Calculated properties

trigonal SrGeSO6 in P312 / SevenNet-l3i5+D3(BJ) (machine-learned potential) / formation enthalpy -1.73 eV/atom
trigonal Ta3MoN2 in P3m1 / optPBE-vdW / formation enthalpy -0.68 eV/atom
hexagonal KCuSe in P6_3/mmc / OFR2 / formation enthalpy -0.73 eV/atom
cubic PtNi7 in Fm-3m / r²SCAN / formation enthalpy -0.03 eV/atom
Zn2SeTe in I-42d / PBEsol / formation enthalpy -0.52 eV/atom
tetragonal Na2MgZnAs2 in P-4m2 / GAM / formation enthalpy -0.06 eV/atom
tetragonal Sn5S4Se in I4/mmm / PBEsol / formation enthalpy -0.46 eV/atom
Ta2RhPd in P4/mmm / HSE06 / formation enthalpy -0.49 eV/atom